{"compound": "gas-phase reaction AlMe2Et → AlHMe2 + C2H4", "method": "r2SCAN-D4//PBE0-D3(BJ)", "remark": "the same calculation in ωB97M-V missed its lab check; the saddle lies below the separated products", "ΔH‡ (298 K), one step [kJ mol⁻¹]": 111.1}
{"compound": "baddeleyite (zirconium dioxide)", "system": "Fe dopant on a Zr site, charge +1, spin 5/2, about C1 symmetry, nucleus: O with 1 Fe at 2.07 Å and 3 Zr at 2.11 to 2.24 Å, 2.07 Å from the atom with the most spin", "method": "HSE06", "p-projected spin magnetization within the atom's PAW sphere [electrons]": 0.093}
{"compound": "the gas-phase dissociation InF(OH)2 → In(OH)2 + F", "method": "CCSD(T)//ωB97X-D3(BJ)", "remark": "not checked against measurements", "dissociation energy at 0 K [eV]": 4.66}
{"compound": "amorphous HfO2 with 6.7 OH per nm², then modified (OH replaced by F: 0.8 per nm²)", "system": "recoil ejection of F from the surface, 8.367 eV primary knock-on atom F in the topmost position, 1 F–Hf bond to the slab, directed along the normal toward vacuum, 1.19 nm² cell, 0 K, one simulation", "method": "r2SCAN molecular dynamics", "remark": "the fragment may still share charge with the slab where its flight was stopped; a learned potential made the glass", "PE gain (t = 5.97 fs) [eV]": 1.05, "PE gain (t = 12.51 fs) [eV]": 2.41, "PE gain (t = 18.52 fs) [eV]": 3.30, "PE gain (t = 26.44 fs) [eV]": 4.13, "PE gain (t = 35.11 fs) [eV]": 4.81, "PE gain (t = 42.61 fs) [eV]": 5.22}
{"compound": "amorphous Ga-Zn oxide (Ga:Zn = 2:1)", "system": "O atom (bonded to 3 Ga; 2.22 Å from the defect) at an O vacancy (charge 0; the missing O was bonded to 3 Ga; nearest metals Ga at 1.4 Å, Ga at 1.6 Å, Ga at 2.3 Å, Zn at 3.2 Å and Ga at 3.3 Å)", "method": "HSE06 on r2SCAN geometries", "remark": "such values missed their lab check; a learned potential made the glass", "¹⁷O quadrupole coupling constant (C_Q) [MHz]": 6.10}
{"compound": "CaGaN", "space_group": "P4/nmm", "system": "r2SCAN structure", "method": "PBEsol", "average carrier speed at the Fermi level [×10⁵ m/s]": 8.68}
{"compound": "dimethylaluminum chloride on clean Ag(111)", "system": "non-dissociative adsorption, θ = 0.87 nm⁻²", "method": "rev-vdW-DF2", "remark": "the same calculation in r2SCAN+rVV10 missed its lab check; counts from the monomer, though the vapour can be largely dimers", "adsorption energy, negative when adsorption is favourable [eV]": -0.77}
{"compound": "amorphous Ga-Zn oxide (Ga:Zn = 5:1)", "system": "O atom (bonded to 3 Ga; 2.66 Å from the defect) at an O vacancy holding one H (charge -1; as H on metal; the missing O was bonded to 3 Ga; nearest metals Ga at 1.3 Å, Ga at 2.0 Å, Ga at 2.4 Å, Ga at 3.0 Å and Ga at 3.5 Å)", "method": "HSE06 on r2SCAN geometries", "remark": "such values missed their lab check; a learned potential made the glass; metals trap two of the electrons, and in HSE06 such forms are almost never as stable as charge +1", "¹⁷O quadrupole coupling constant (C_Q) [MHz]": 5.92}
{"compound": "polar orthorhombic (Pca21) HfO2 with Si on 6.25% of the cation sites", "system": "(111) film at -1% biaxial strain, one quasi-random Hf30Si2O64 cell, uniform polarization reversal with the polar and spacer layers swapping roles", "method": "PBEsol", "remark": "not checked against measurements; another path to the same state is lower", "ferroelectric switching barrier [meV per formula unit]": 35.1}
{"compound": "Σ27 (115)[1-10] symmetric tilt grain boundary in diamond-cubic Ge", "method": "HSE06", "remark": "from thin grains and few k-points, so it can be tenths of an eV off", "computed energy gap E_g [eV]": 1.14, "highest occupied level relative to the bulk valence band maximum [eV]": -0.37, "lowest unoccupied state relative to the bulk CB minimum [eV]": 0.06}
{"compound": "adatom-reconstructed clean Si(111)-2×2", "system": "reaction As2(g) → As2* (adsorption of a growth species), 1.54 nm² surface cell", "method": "RPBE//r2SCAN+rVV10", "remark": "not checked against measurements; a bond of the slab itself opens; includes a rearrangement of the surface", "adsorption energy (negative values indicate binding) [eV]": -2.35}
{"compound": "amorphous In-Ga-Zn-O (In:Ga:Zn = 3:2:1)", "system": "O atom (bonded to 3 In and 1 Zn; 3.70 Å from the defect) at interstitial H (charge -1; as H on metal; nearest metals Ga at 1.6 Å, In at 2.5 Å, In at 2.7 Å, Ga at 3.2 Å and Ga at 3.3 Å)", "method": "HSE06 on r2SCAN geometries", "remark": "such values missed their lab check; a learned potential made the glass; usually not the lowest form at this charge; includes a lasting rearrangement of the glass", "¹⁷O quadrupole coupling constant (C_Q) [MHz]": 1.89}
{"compound": "Er-doped polar orthorhombic HfO2 (Pca2₁) with Er on 12.5% of cation sites and charge-compensating vacancies on 3.12% of O sites", "system": "no applied stress, Hf28Er4O62 quasirandom supercell (one configuration), homogeneous reversal via polar-spacer layer interchange", "method": "LDA", "remark": "the same calculation in r2SCAN+rVV10 missed its lab check; real films switch at far lower fields", "E_c,int from the path's maximum slope, forward direction [MV/cm]": 8.0, "intrinsic switching field from the maximum slope of the energy path, backward [MV/cm]": 4.0}
{"compound": "zinc-blende Ge0.5Si0.5", "system": "Re dopant on a Si site, chemical potentials referenced to the elemental phases", "method": "HSE06", "remark": "a hybrid suits this metal reservoir poorly; not checked against measurements", "midgap formation energy [eV]": 3.30, "most stable charge state with the Fermi level at midgap [e]": -1, "formation energy E_f of the defect with charge +1 for a Fermi level at the top of the valence band [eV]": 3.37, "formation energy E_f of the defect with charge 0 for a Fermi level at the top of the valence band [eV]": 3.43, "formation energy E_f of the defect with charge -1 for a Fermi level at the top of the valence band [eV]": 3.84}
{"compound": "atomic N adsorbed on Si-terminated C49-TiSi2(021) (axes a < c < b)", "method": "optB88-vdW//rev-vdW-DF2", "remark": "the same calculation in rev-vdW-DF2 missed its lab check", "ΔE_form (ref. NH3(g) and H2(g)) [eV]": -0.62}
{"compound": "the gas-phase reaction MoO2Br2 → MoOBr2 + O", "method": "a collision-limit estimate on r2SCAN-D4//PBE0-D3(BJ)", "remark": "not checked against measurements", "upper bound on log10(k∞/s⁻¹) at 200 °C": -50.4, "upper bound on log10(k∞/s⁻¹) at 300 °C": -38.5, "upper bound on log10(k∞/s⁻¹) at 400 °C": -30.1}
{"compound": "bare W(110) surface", "system": "reaction Mo(CO)6 → Mo(CO)5* + CO* at a full inhibitor layer of butylphosphonic acid (bound by BuPO3H2 → PC4H10O3* + ½ H2; 5.4 per nm²), less one molecule per cell,, 1.48 nm² supercell", "method": "rev-vdW-DF2//r2SCAN+rVV10", "remark": "not checked against measurements; other bonds change too; the inhibitors move aside, over an unknown barrier; the reference layer relaxed to a lower form", "reaction energy from the separated reactants to the adsorbed products [eV]": 0.00}
{"compound": "amorphous Si3N4 surface with 4.3 NH2 nm⁻² and 4.3 NH nm⁻²", "system": "reaction [C2H3O2]* + Ru(tmm)(CO)3 → [C2H3O2]Ru(tmm)(CO)2* + CO (Ru(tmm)(CO)3 = tricarbonyl(trimethylenemethane)ruthenium) at a full inhibitor layer of acetic acid (bound by AcOH + NH2* → C2H3O2* + NH3; 4.3 per nm²), 1.16 nm² supercell", "method": "r2SCAN+rVV10", "remark": "not checked against measurements; its edge-sharing tetrahedra may be unusually reactive; one patch of a glass that a learned potential made; the slab has a lower form", "reaction energy from the separated reactants to the adsorbed products [eV]": 0.87, "reaction energy between isolated reactants and isolated products [eV]": 0.99}
{"compound": "tetragonal tungsten disilicide", "space_group": "I4/mmm, #139", "system": "vacancy-assisted Mg migration, on the Si sublattice, in a pair with one Si vacancy", "method": "PBEsol on r2SCAN geometries", "remark": "not checked against measurements; activation energies built on it missed their lab check", "in-plane migration barrier, (001) plane [eV]": 0.77, "E_m (3D), upper bound [eV]": 2.03, "energy of the highest solute–vacancy exchange transition state above the lowest-energy solute–vacancy pair [eV]": 0.40}
{"compound": "gas-phase reaction RhI3 + NH3 → RhI2(NH2) + HI", "method": "PBE0-D3(BJ)", "remark": "not checked against measurements; a ground state's spin is unsure", "reaction enthalpy at 298 K [kJ mol⁻¹]": 81.3, "entropy of reaction at 298 K and 1 bar [J/(mol K)]": 4}
{"compound": "N solutes at the asymmetric Σ75 52.2° (3 -4 0)/(2 -11 10) interface in fcc Rh", "system": "lowest-energy structure located, 3.69 solutes per nm²", "method": "PBEsol", "remark": "not checked against measurements; the solute changed the boundary's structure; a lower structure may exist", "segregation energy from its most stable site in bulk Rh, mean per solute atom (negative if bound) [eV]": -1.25}
{"compound": "an isolated pair of neutral Zr and Bi atoms", "system": "lowest electronic state found, relative to the separate atoms", "method": "scalar-relativistic Hartree-Fock", "remark": "not checked against measurements; lacks spin-orbit coupling, which matters here", "interaction energy at a separation of 1.1 Å [eV]": 203.5, "interaction energy at a separation of 1.2 Å [eV]": 138.5, "interaction energy at a separation of 1.3 Å [eV]": 95.46, "interaction energy at a separation of 1.4 Å [eV]": 66.27, "interaction energy at a separation of 1.5 Å [eV]": 46.27, "interaction energy at a separation of 1.6 Å [eV]": 32.53}
{"compound": "bare Ru(0001)", "system": "reaction [S]* + Ru(tmm)(CO)3 → [S]Ru(tmm)(CO)2* + CO (Ru(tmm)(CO)3 = tricarbonyl(trimethylenemethane)ruthenium) at a full inhibitor layer of benzenethiol (bound by PhSH → C6H5* + S* + ½ H2; 1.9 per nm²), 1.57 nm² cell, gas at 10 Pa", "method": "transition-state theory on rev-vdW-DF2//r2SCAN+rVV10", "remark": "not checked against measurements; an unconfirmed saddle; with estimated vibrations", "log₁₀ of the net reaction rate per surface site (s⁻¹) at 150 °C, side reactions ignored": -13.1, "log₁₀ of the net reaction rate per surface site (s⁻¹) at 250 °C, side reactions ignored": -10.9, "log₁₀ of the net reaction rate per surface site (s⁻¹) at 350 °C, side reactions ignored": -9.3}
{"compound": "gas-phase dissociative electron attachment e⁻ + GaMe(NMe3) → Ga(NMe3) + CH3⁻", "method": "PBE0-D3(BJ)//ωB97X-D3(BJ)", "remark": "not checked against measurements", "thermochemical threshold E_th(0 K) [eV]": 2.61}
{"compound": "complex between the products ZrF3I and HF of the gas-phase ZrF4 + HI protolysis", "system": "in the singlet electronic state", "method": "ωB97X-D3(BJ)", "scissile Zr–F bond distance [angstrom]": 2.45, "MBO of the Zr–F bond that breaks in the reaction": 0.20, "scissile H–I bond distance [angstrom]": 2.57, "MBO of the H–I bond that breaks in the reaction": 0.09, "distance between the Zr and I atoms that become bonded in the reaction [angstrom]": 2.75, "MBO(Zr–I) for the bond formed during the reaction": 0.89}
{"compound": "low-density amorphous InGaZnO4 (5.24 g/cm³)", "system": "O atom (bonded to 2 Ga and 1 Zn at 1.86 to 2.00 Å), no defects, quench #2", "method": "HSE06 on r2SCAN geometries", "remark": "such values missed their lab check; a learned potential made the glass", "¹⁷O quadrupole coupling constant (C_Q) [MHz]": -2.32}
{"compound": "CH3C(CH2)N adsorbed on NiSi(111) exposing both Ni and Si atoms", "method": "rev-vdW-DF2", "closest C(ads)–Si(surf) contact [angstrom]": 1.97, "closest N(ads)–Si(surf) contact [angstrom]": 1.78, "closest N(ads)–Ni(surf) contact [angstrom]": 1.97, "d(C–H) in the adsorbate [angstrom]": 1.10, "length of the longest C-C bond within the adsorbed species [angstrom]": 1.50, "d(C–N) in the adsorbate [angstrom]": 1.30}
{"compound": "one Pd atom on free-standing pristine monolayer 1T-PtS2", "method": "HSE06+rVV10 on r2SCAN+rVV10 geometries", "remark": "the same calculation in r2SCAN+rVV10 missed its lab check", "maximum binding energy over all sites, relative to the free atom (positive = bound) [eV]": 2.12, "E_TS − E_free atom for penetration through the sheet [eV]": 1.63}
{"compound": "N substituting for O together with added F near the amorphous SiO2/amorphous InGaZnO4 interface (structural model 2)", "system": "within non-crystalline InGaZnO4, 6.4 Å from interface no. 1", "method": "r²SCAN", "remark": "one site in one model; a metastable level in HSE06; the glass itself may hold the carrier; includes a wider rearrangement of the stack; the same calculation in HSE06 missed its lab check", "E(+2/+1) − E_V, with E_V of amorphous InGaZnO4 [eV]": 0.27, "E(+1/0) − E_V, with E_V of amorphous InGaZnO4 [eV]": 1.11}
{"compound": "amorphous In-Ga-Zn-O (In:Ga:Zn = 4:2:3)", "system": "O atom (bonded to 2 In, 1 Ga and 1 Zn; to 2 In, 2 Ga and 1 Zn without the defect; 2.35 Å from the defect) at an O vacancy (charge 0; the missing O was bonded to 2 In and 1 Ga; nearest metals Ga at 1.4 Å, In at 1.8 Å, In at 2.3 Å, Zn at 2.7 Å and Zn at 3.4 Å)", "method": "HSE06 on r2SCAN geometries", "remark": "such values missed their lab check; a learned potential made the glass", "¹⁷O quadrupole coupling constant (C_Q) [MHz]": 2.34}
{"compound": "amorphous In-Ga-Zn-O (In:Ga:Zn = 5:1:6)", "system": "O atom (bonded to 1 In, 1 Ga and 1 Zn; 2.75 Å from the defect) at interstitial H (charge +1; as a hydroxyl; nearest metals Zn at 2.5 Å, Zn at 2.6 Å, In at 2.6 Å, In at 2.6 Å and In at 2.8 Å)", "method": "r²SCAN", "remark": "such values missed their lab check; a learned potential made the glass", "¹⁷O quadrupole coupling constant (C_Q) [MHz]": 4.04, "quadrupolar asymmetry": 0.68}
{"compound": "the gas-phase dissociative electron attachment e⁻ + BMe3 → BMe2 + CH3⁻", "method": "B2GP-PLYP-D3(BJ)//ωB97X-D3(BJ)", "remark": "not checked against measurements", "thermochemical threshold E_th(0 K) [eV]": 4.37}